Calculated properties

We ran r2SCAN+D4 on a neutral H interstitial in InGa7Te2Se6 in P3m1 (48-atom cell, from the pure elements) and found that its E$_f$ is 1.9 eV.
When a neutral Ga vacancy (next to 4 P) in In5Ga2P5As2 in Imm2 (28-atom cell, from the pure elements) is calculated with PBEsol, the E$_f$ is 4.2 eV.
We ran PET-MAD-S 1.6 (machine-learned potential) on a neutral In interstitial in Mg12PtIn3 in P4/mmm (32-atom cell, from the pure elements) and found that its E$_f$ is 1.1 eV.
When neutral V$_{\mathrm{Sr}}$ in SrGaSi in I4$_1$md (30-atom cell, chemical potentials of the pure elements) is calculated with r2SCAN, the E$_f$ is 3.2 eV.
When neutral Mg$_{\mathrm{i}}$ in Mg$_3$Cd$_5$S$_6$Se$_2$ in Cm (32-atom cell, chemical potentials of the pure elements) is calculated with vdW-DF2 (remark: doubtful: it includes the strain energy of another functional's geometry), the E$_f$ is 1.7 eV.
When neutral V$_{\mathrm{O}}$ (site 1 of 3) in La$_6$CO$_5$ in C2/m (36-atom cell, chemical potentials of the pure elements) is calculated with r2SCAN, the E$_f$ is 6.8 eV.
When neutral V$_{\mathrm{Se}}$ (site 7 of 9) in Pt$_5$Se$_9$Te in P3m1 (45-atom cell, chemical potentials of the pure elements) is calculated with r2SCAN+D3(BJ), the E$_f$ is 2.0 eV.
When neutral V$_{\mathrm{Sc}}$ (site 2 of 2) in Sc$_3$Ga$_2$Al$_3$P$_8$ in Cmm2 (32-atom cell, chemical potentials of the pure elements) is calculated with SevenNet-l3i5 (machine-learned potential) (remark: doubtful: the cell, or its vacuum, may be too small for this result), the E$_f$ is 3.9 eV.
We ran MACE-MPA-0 (machine-learned potential) on a neutral vanadium-on-rhodium antisite (site 3 of 3) in V$_3$Rh$_5$ in Amm2 (32-atom supercell, Rh-rich conditions) and found that its E$_f$ is 1.6 eV.
We ran LDA on neutral Sn$_{\mathrm{Ti}}$ (8-fold site) in Ti$_5$Sn$_3$O in P6$_3$/mcm (36-atom cell, chemical potentials of the pure elements) (remark: doubtful: it includes the strain energy of another functional's geometry) and found that its E$_f$ is 2.1 eV.
When neutral O$_{\mathrm{i}}$ in CoNi$_2$Cu$_5$ in Pm (32-atom cell, chemical potentials of the pure elements) is calculated with PBEsol, the E$_f$ is 0.8 eV.
When a neutral Rh vacancy in Rh2NiGa3 in P4/mmm (24-atom cell, from the pure elements) is calculated with HSE06 (remark: doubtful: it includes the strain energy of another functional's geometry), the E$_f$ is 1.8 eV.
When neutral V$_{\mathrm{Pb}}$ (site 1 of 2) in Pb$_2$CdSnTe$_4$ in R3m (32-atom cell, chemical potentials of the pure elements) is calculated with r2SCAN, the E$_f$ is 1.5 eV.
When neutral C$_{\mathrm{i}}$ in HfZn$_8$ in I4/mmm (27-atom supercell, Hf-rich conditions) is calculated with PBEsol, the E$_f$ is 1.4 eV.
We ran AM05 on neutral Cu$_{\mathrm{Al}}$ (site 1 of 7) in Pt$_4$CuAl$_7$ in R3m (48-atom cell, chemical potentials of the pure elements) (remark: doubtful: it includes the strain energy of another functional's geometry) and found that its E$_f$ is 1.5 eV.
We ran r2SCAN on neutral V$_{\mathrm{Nb}}$ (site 4 of 4) in Nb$_2$WAlC$_2$ in P3m1 (48-atom cell, chemical potentials of the pure elements) and found that its E$_f$ is 4.1 eV.
We ran mBEEF on neutral Cu_Sr in monoclinic Sr2CuB2O6 in P21/c (44 atoms per supercell, pure elements as reference) (remark: doubtful: it includes the strain energy of another functional's geometry) and found that its E$_f$ is 6.7 eV.
We ran r2SCAN on neutral V$_{\mathrm{Y}}$ (next to 3 As, 1 Ge and 2 S) in Y$_8$GeAs$_4$S$_3$ in R$\bar{3}$m (32-atom cell, chemical potentials of the pure elements) and found that its E$_f$ is 4.4 eV.
When neutral V$_{\mathrm{Sr}}$ in Sr$_2$Au$_3$ZnGa$_4$ in P$\bar{4}$m2 (40-atom cell, chemical potentials of the pure elements) is calculated with HSE06 (remark: doubtful: it includes the strain energy of another functional's geometry), the E$_f$ is 3.4 eV.
We ran r2SCAN+rVV10 on neutral V$_{\mathrm{Si}}$ in Zr$_6$MnSi$_2$ in P31m (27-atom cell, chemical potentials of the pure elements) and found that its E$_f$ is 3.6 eV.
We ran PET-MAD-S 1.6 (machine-learned potential) on a neutral Al interstitial in Sr2In2Al in C2/m (30-atom cell, from the pure elements) and found that its E$_f$ is 0.8 eV.
We ran r2SCAN on neutral v_Ca in monoclinic BaCaGeS4 in P21/m (56 atoms per supercell, pure elements as reference) and found that its E$_f$ is 7.5 eV.
We ran HSE06 on neutral Se$_{\mathrm{S}}$ (site 2 of 5) in Pb$_5$Sn$_2$S$_5$Se$_2$ in Cm (42-atom cell, chemical potentials of the pure elements) and found that its E$_f$ is 0.0 eV.
We ran LDA on neutral V$_{\mathrm{Si}}$ in Ca$_3$Ni$_4$Si$_4$ in I$\bar{4}$3m (33-atom cell, chemical potentials of the pure elements) (remark: doubtful: it includes the strain energy of another functional's geometry) and found that its E$_f$ is 1.8 eV.